| compound | space group | functional | result |
|---|---|---|---|
| Ba2Nb3WO12 | R-3m, #166 | r²SCAN+U | shortest W–O distance 1.96 Å; shortest Nb–O distance 1.98 Å; shortest Ba–O distance 2.78 Å |
| BaGaSn | P-6m2 | DFT (r2SCAN) | shortest Ga–Sn distance 2.66 Å; shortest Ba–Ga distance 3.71 Å |
| Ti4GaAl | P4/mmm, #123 | DFT (r2SCAN) | shortest Ti–Ga distance 2.74 Å; NN Ti–Ti separation 2.78 Å; shortest Ti–Al distance 2.79 Å |
| AgGaGeS4 | P1, #1 | DFT (r2SCAN) | shortest Ge–S distance 2.18 Å; shortest Ga–S distance 2.25 Å; shortest Ag–S distance 2.55 Å |
| Sc8P3Te3Se | R-3m, #166 | DFT (r2SCAN) | shortest Sc–P distance 2.60 Å; shortest Sc–Se distance 2.74 Å; shortest Sc–Te distance 2.95 Å |
| Mg2Rh4Si3 | Cmce, #64 | DFT (r2SCAN) | shortest Rh–Si distance 2.32 Å; shortest Mg–Rh distance 2.77 Å |
| K2Na3GaBr6 | C2/m, #12 | r²SCAN+rVV10 | shortest Na–Br distance 2.96 Å; shortest Ga–Br distance 3.16 Å; shortest K–Br distance 3.19 Å |
| Cs2KTiF6 | Immm | r²SCAN+U | shortest Ti–F distance 1.97 Å; shortest K–F distance 2.57 Å; shortest Cs–F distance 3.20 Å |
| Rb2CaH2F2 | I4/mmm, #139 | DFT (r2SCAN) | shortest Ca–H distance 2.20 Å; shortest Ca–F distance 2.24 Å; shortest Rb–F distance 2.74 Å |
| CoVSe4 | Pmn21 | r²SCAN+rVV10 | shortest V–Se distance 2.32 Å; shortest Co–Se distance 2.35 Å |
| Rb2PbTe2 | P2_1/c, #14 | r²SCAN+rVV10 | shortest Pb–Te distance 2.97 Å; shortest Rb–Te distance 3.66 Å |
| Na2TlIn3I6 | C2/m | r²SCAN+rVV10 | shortest Na–I distance 3.17 Å; shortest In–I distance 3.31 Å; shortest Tl–I distance 3.41 Å |
| HfMnSi | I4/mmm, #139 | DFT (r2SCAN) | shortest Mn–Si distance 2.46 Å; shortest Hf–Si distance 2.71 Å |
| Sc4PdZn2Al | R-3m, #166 | DFT (r2SCAN) | shortest Sc–Pd distance 2.80 Å; shortest Sc–Zn distance 2.84 Å; shortest Sc–Al distance 2.92 Å |
| YNi4Ga2Al | R-3m, #166 | DFT (r2SCAN) | shortest Ni–Al distance 2.29 Å; shortest Ni–Ga distance 2.37 Å; shortest Y–Ni distance 2.92 Å |
| La2IrPdAs2O2 | P-4m2, #115 | DFT (r2SCAN) | shortest La–O distance 2.40 Å; shortest Ir–As distance 2.47 Å; shortest Pd–As distance 2.47 Å |
| Sr3CaMnTi3O12 | Pma2, #28 | r²SCAN+U | shortest Mn–O distance 1.90 Å; shortest Ti–O distance 1.93 Å; shortest Ca–O distance 2.47 Å; shortest Sr–O distance 2.56 Å |
| Zr2TiZn2 | Cmmm, #65 | DFT (r2SCAN) | NN Zn–Zn separation 2.49 Å; shortest Ti–Zn distance 2.80 Å; shortest Zr–Zn distance 2.87 Å |
| V3SiC | Cmcm | DFT (r2SCAN) | shortest V–C distance 1.99 Å; shortest V–Si distance 2.46 Å |
| AuCN | P6mm, #183 | r²SCAN+rVV10 | shortest C–N distance 1.16 Å; shortest Au–C distance 1.93 Å |
| CaZr2Ni9 | R-3m, #166 | DFT (r2SCAN) | NN Ni–Ni separation 2.40 Å; shortest Zr–Ni distance 2.75 Å; shortest Ca–Ni distance 2.81 Å |
| LiHgOCl | Pmma, #51 | r²SCAN+rVV10 | shortest Li–O distance 2.02 Å; shortest Hg–O distance 2.05 Å; shortest Li–Cl distance 2.39 Å |
| IrCuSn4 | I4/mcm, #140 | DFT (r2SCAN) | shortest Ir–Cu distance 2.79 Å; shortest Ir–Sn distance 2.82 Å |
| Hf3S | Cmcm, #63 | DFT (r2SCAN) | shortest Hf–S distance 2.62 Å |
| CH6ClNO | Pbcm | r²SCAN+rVV10 | shortest H–O distance 1.00 Å; shortest H–N distance 1.04 Å; shortest C–H distance 1.09 Å; shortest H–Cl distance 1.98 Å |
| LaYRu2Sn2 | Cm, #8 | DFT (r2SCAN) | shortest La–Ru distance 2.56 Å; shortest Ru–Sn distance 2.64 Å; shortest Y–Ru distance 2.66 Å |
| Ba3SrCu | P2_1/m, #11 | DFT (r2SCAN) | NN Cu–Cu separation 2.58 Å; shortest Ba–Cu distance 3.10 Å; shortest Ba–Sr distance 4.14 Å |
| Ta2WMo3 | Cmmm | DFT (r2SCAN) | shortest W–Mo distance 2.74 Å; shortest Ta–Mo distance 2.76 Å |
| Tl3Mn2CrTe6 | C2/m | r²SCAN+rVV10 | shortest Cr–Te distance 2.78 Å; shortest Mn–Te distance 2.82 Å; shortest Tl–Te distance 3.31 Å |
| Tl2PmTbSe4 | P2/m, #10 | r²SCAN+rVV10 | shortest Tb–Se distance 2.88 Å; shortest Pm–Se distance 2.93 Å; shortest Tl–Se distance 3.27 Å |
| Na2MnNpTe4 | P2/m, #10 | r²SCAN+rVV10 | shortest Mn–Te distance 2.87 Å; shortest Np–Te distance 3.07 Å; shortest Na–Te distance 3.12 Å |
| CuPdSe2 | P-1, #2 | DFT (r2SCAN) | shortest Cu–Se distance 2.36 Å; shortest Pd–Se distance 2.45 Å |